Within r²SCAN+U shifted to the HSE06 gap, trigonal Sr3MnTa2O9 [P-3m1, trigonal] is found to have a refractive index n (λ → ∞) of 2.02, an optical permittivity ε_opt of 4.07, a refractive index at a wavelength of 589 nm of 2.06, a Δn (long-wavelength limit) of 0.014, a birefringence (λ = 589 nm) of 0.013 and a V_d of 31.
Within r²SCAN shifted to the HSE06 gap, rhombohedral Na3Sr3TcO8 [R-3m, rhombohedral] is found to have a refractive index n (λ → ∞) of 2.17, an optical permittivity ε_opt of 4.70, a refractive index at a wavelength of 589 nm of 2.94, a Δn (long-wavelength limit) of 0.042, a birefringence (λ = 589 nm) of 0.018 and a direct optical absorption onset E_onset at 1 μm⁻¹ of 1.80 eV.
trigonal La2GeBr2 [P-3m1, trigonal] was studied in r²SCAN+rVV10 shifted to the HSE06 gap, where its refractive index n (λ → ∞) equals 3.26, its optical permittivity ε_opt equals 10.6, its refractive index at a wavelength of 589 nm equals 2.73, its Δn (long-wavelength limit) equals 0.730, its birefringence (λ = 589 nm) equals 0.847 and its direct optical absorption onset E_onset at 1 μm⁻¹ equals 0.81 eV.
Within r²SCAN shifted to the HSE06 gap, orthorhombic bismuth indate [Pnma, orthorhombic] is found to have a refractive index n (λ → ∞) of 2.32, an optical permittivity ε_opt of 5.37, a refractive index at a wavelength of 589 nm of 2.41, a Δn (long-wavelength limit) of 0.042, a birefringence (λ = 589 nm) of 0.043 and a V_d of 19.
Within r²SCAN shifted to the HSE06 gap, Nd5As4O12Cl3 [P2/c] is found to have a refractive index n (λ → ∞) of 1.98, an optical permittivity ε_opt of 3.93, a refractive index at a wavelength of 589 nm of 2.02, a Δn (long-wavelength limit) of 0.049, a birefringence (λ = 589 nm) of 0.052 and a V_d of 34.
Within r²SCAN+rVV10 shifted to the HSE06 gap, monoclinic UIBr6 [C2/m, monoclinic] is found to have a refractive index n (λ → ∞) of 2.07, an optical permittivity ε_opt of 4.29, a refractive index at a wavelength of 589 nm of 2.25, a Δn (long-wavelength limit) of 0.532, a birefringence (λ = 589 nm) of 0.679 and a direct optical absorption onset E_onset at 1 μm⁻¹ of 2.54 eV.
Ge2PoO6 [P-31m] was studied in r²SCAN shifted to the HSE06 gap + spin-orbit coupling, where its refractive index n (λ → ∞) equals 2.32, its optical permittivity ε_opt equals 5.36, its refractive index at a wavelength of 589 nm equals 2.46, its Δn (long-wavelength limit) equals 0.048, its birefringence (λ = 589 nm) equals 0.058 and its V_d equals 9.3.
Within r²SCAN shifted to the HSE06 gap, orthorhombic CaLu2O4 [Pnma, orthorhombic] is found to have a refractive index n (λ → ∞) of 1.94, an optical permittivity ε_opt of 3.77, a refractive index at a wavelength of 589 nm of 1.97, a Δn (long-wavelength limit) of 0.040, a birefringence (λ = 589 nm) of 0.042 and a V_d of 47.
Within r²SCAN+rVV10 shifted to the HSE06 gap, triclinic C16H11N5S2 [P-1, triclinic] is found to have a refractive index n (λ → ∞) of 2.00, an optical permittivity ε_opt of 4.01, a refractive index at a wavelength of 589 nm of 2.15, a Δn (long-wavelength limit) of 0.609, a birefringence (λ = 589 nm) of 0.836 and a direct optical absorption onset E_onset at 1 μm⁻¹ of 2.84 eV.
GdYCu2O2S2 [P4mm] was studied in r²SCAN shifted to the HSE06 gap, where its refractive index n (λ → ∞) equals 2.50, its optical permittivity ε_opt equals 6.25, its refractive index at a wavelength of 589 nm equals 2.64, its Δn (long-wavelength limit) equals 0.102, its birefringence (λ = 589 nm) equals 0.137 and its direct optical absorption onset E_onset at 1 μm⁻¹ equals 2.79 eV.
monoclinic ZnHCl [P2_1/c, monoclinic] was studied in r²SCAN+rVV10 shifted to the HSE06 gap, where its refractive index n (λ → ∞) equals 1.81, its optical permittivity ε_opt equals 3.29, its refractive index at a wavelength of 589 nm equals 1.85, its Δn (long-wavelength limit) equals 0.026, its birefringence (λ = 589 nm) equals 0.031 and its V_d equals 34.
trigonal Ba2PdPtO6 [P-3m1, trigonal] was studied in r²SCAN shifted to the HSE06 gap, where its refractive index n (λ → ∞) equals 2.29, its optical permittivity ε_opt equals 5.25, its refractive index at a wavelength of 589 nm equals 2.41, its Δn (long-wavelength limit) equals 0.278, its birefringence (λ = 589 nm) equals 0.312 and its V_d equals 13.
monoclinic FrGa3Cl8 [C2/m, monoclinic] was studied in r²SCAN+rVV10 shifted to the HSE06 gap, where its refractive index n (λ → ∞) equals 1.72, its optical permittivity ε_opt equals 2.97, its refractive index at a wavelength of 589 nm equals 1.75, its Δn (long-wavelength limit) equals 0.033, its birefringence (λ = 589 nm) equals 0.036 and its V_d equals 32.
monoclinic C5H4CuN2O4 [P2_1/c, monoclinic] was studied in r²SCAN+rVV10 shifted to the HSE06 gap, where its refractive index n (λ → ∞) equals 1.68, its optical permittivity ε_opt equals 2.83, its refractive index at a wavelength of 589 nm equals 1.71, its Δn (long-wavelength limit) equals 0.247, its birefringence (λ = 589 nm) equals 0.274 and its V_d equals 34.
SrMg5Bi4 [P-3m1] was studied in r²SCAN+rVV10 shifted to the HSE06 gap, where its refractive index n (λ → ∞) equals 3.58, its optical permittivity ε_opt equals 12.8, its refractive index at a wavelength of 589 nm equals 4.42, its Δn (long-wavelength limit) equals 0.142, its birefringence (λ = 589 nm) equals 0.110 and its direct optical absorption onset E_onset at 1 μm⁻¹ equals 0.91 eV.
Within r²SCAN shifted to the HSE06 gap, orthorhombic Y2ZrSe5 [Pnma, orthorhombic] is found to have a refractive index n (λ → ∞) of 3.02, an optical permittivity ε_opt of 9.11, a refractive index at a wavelength of 589 nm of 3.48, a Δn (long-wavelength limit) of 0.068, a birefringence (λ = 589 nm) of 0.168 and a direct optical absorption onset E_onset at 1 μm⁻¹ of 2.03 eV.
BaLaF6 [P-1] was studied in r²SCAN shifted to the HSE06 gap, where its refractive index n (λ → ∞) equals 1.67, its optical permittivity ε_opt equals 2.79, its refractive index at a wavelength of 589 nm equals 1.76, its Δn (long-wavelength limit) equals 0.176, its birefringence (λ = 589 nm) equals 0.294 and its V_d equals 5.7.
Within r²SCAN+U shifted to the HSE06 gap, monoclinic KCo2ScF8 [C2/m, monoclinic] is found to have a refractive index n (λ → ∞) of 1.47, an optical permittivity ε_opt of 2.16, a refractive index at a wavelength of 589 nm of 1.48, a Δn (long-wavelength limit) of 0.020, a birefringence (λ = 589 nm) of 0.021 and a V_d of 66.
Rb2Na3InO4 [Pnnm] was studied in r²SCAN shifted to the HSE06 gap, where its refractive index n (λ → ∞) equals 1.71, its optical permittivity ε_opt equals 2.94, its refractive index at a wavelength of 589 nm equals 1.76, its Δn (long-wavelength limit) equals 0.014, its birefringence (λ = 589 nm) equals 0.014 and its V_d equals 19.
Within r²SCAN+rVV10 shifted to the HSE06 gap, rhombohedral ordered MgSe0.75S0.25 [R3m, rhombohedral] is found to have a refractive index n (λ → ∞) of 2.06, an optical permittivity ε_opt of 4.26, a refractive index at a wavelength of 589 nm of 2.14, a Δn (long-wavelength limit) of 0.002, a birefringence (λ = 589 nm) of 0.002 and a V_d of 20.
monoclinic CsRbSiO2S [C2/m, monoclinic] was studied in r²SCAN+rVV10 shifted to the HSE06 gap, where its refractive index n (λ → ∞) equals 1.71, its optical permittivity ε_opt equals 2.94, its refractive index at a wavelength of 589 nm equals 1.74, its Δn (long-wavelength limit) equals 0.094, its birefringence (λ = 589 nm) equals 0.104 and its V_d equals 37.
Na4Y3AsS8 [R-3m] was studied in r²SCAN shifted to the HSE06 gap, where its refractive index n (λ → ∞) equals 2.47, its optical permittivity ε_opt equals 6.11, its refractive index at a wavelength of 589 nm equals 2.69, its Δn (long-wavelength limit) equals 0.202, its birefringence (λ = 589 nm) equals 0.301 and its V_d equals 7.6.
monoclinic C14H24Si2 [C2/m, monoclinic] was studied in r²SCAN+rVV10 shifted to the HSE06 gap, where its refractive index n (λ → ∞) equals 1.65, its optical permittivity ε_opt equals 2.74, its refractive index at a wavelength of 589 nm equals 1.68, its Δn (long-wavelength limit) equals 0.020, its birefringence (λ = 589 nm) equals 0.023 and its V_d equals 33.
Within r²SCAN shifted to the HSE06 gap, TlNpF5 [Immm] is found to have a refractive index n (λ → ∞) of 1.49, an optical permittivity ε_opt of 2.23, a refractive index at a wavelength of 589 nm of 1.51, a Δn (long-wavelength limit) of 0.052, a birefringence (λ = 589 nm) of 0.055 and a V_d of 53.
Ba2NpZrO6 [C2/m] was studied in r²SCAN shifted to the HSE06 gap, where its refractive index n (λ → ∞) equals 2.00, its optical permittivity ε_opt equals 4.02, its refractive index at a wavelength of 589 nm equals 2.04, its Δn (long-wavelength limit) equals 0.016, its birefringence (λ = 589 nm) equals 0.017 and its V_d equals 35.
triclinic Tl2AuAsBr6 [P1, triclinic] was studied in r²SCAN+rVV10 shifted to the HSE06 gap, where its refractive index n (λ → ∞) equals 2.37, its optical permittivity ε_opt equals 5.64, its refractive index at a wavelength of 589 nm equals 2.55, its Δn (long-wavelength limit) equals 0.134, its birefringence (λ = 589 nm) equals 0.169 and its direct optical absorption onset E_onset at 1 μm⁻¹ equals 3.15 eV.
Within r²SCAN+rVV10 shifted to the HSE06 gap, monoclinic C3H7Br2NO2Pb [P2_1/c, monoclinic] is found to have a refractive index n (λ → ∞) of 1.93, an optical permittivity ε_opt of 3.74, a refractive index at a wavelength of 589 nm of 2.01, a Δn (long-wavelength limit) of 0.145, a birefringence (λ = 589 nm) of 0.221 and a V_d of 14.
trigonal ordered Cs1.5K0.5ZnH4 [P-3m1, trigonal] was studied in r²SCAN shifted to the HSE06 gap, where its refractive index n (λ → ∞) equals 1.72, its optical permittivity ε_opt equals 2.96, its refractive index at a wavelength of 589 nm equals 1.76, its Δn (long-wavelength limit) equals 0.005, its birefringence (λ = 589 nm) equals 0.005 and its V_d equals 24.
Within r²SCAN shifted to the HSE06 gap, Ag2MoO4 [Fd-3m] is found to have a refractive index n (λ → ∞) of 2.19, an optical permittivity ε_opt of 4.81, a refractive index at a wavelength of 589 nm of 2.27, a V_d of 20, a direct optical absorption onset E_onset at 1 μm⁻¹ of 4.04 eV and a calculated E_onset − E_g of 0.45 eV.
Within r²SCAN+rVV10 shifted to the HSE06 gap, monoclinic C7H8O4 [P2_1/c, monoclinic] is found to have a refractive index n (λ → ∞) of 1.62, an optical permittivity ε_opt of 2.62, a refractive index at a wavelength of 589 nm of 1.63, a Δn (long-wavelength limit) of 0.126, a birefringence (λ = 589 nm) of 0.133 and a V_d of 59.
triclinic C9H10ClNO5S [P-1, triclinic] was studied in r²SCAN+rVV10 shifted to the HSE06 gap, where its refractive index n (λ → ∞) equals 1.77, its optical permittivity ε_opt equals 3.12, its refractive index at a wavelength of 589 nm equals 1.82, its Δn (long-wavelength limit) equals 0.375, its birefringence (λ = 589 nm) equals 0.427 and its V_d equals 18.
cubic FeScF6 [Fm-3m, cubic] was studied in r²SCAN+U shifted to the HSE06 gap, where its refractive index n (λ → ∞) equals 1.46, its optical permittivity ε_opt equals 2.14, its refractive index at a wavelength of 589 nm equals 1.48, its V_d equals 47, its direct optical absorption onset E_onset at 1 μm⁻¹ equals 5.72 eV and its calculated E_onset − E_g equals 0.01 eV.